When scheelite-type AgReO$_4$ (under biaxial strain of +3.6% in the (100) plane, other dimensions fixed) is calculated with WC, the theoretical electronic band gap is 2.10 eV.

When GaAlSb2 [Cm] is calculated with HSE06 hybrid DFT, the theoretical electronic band gap is 1.14 eV.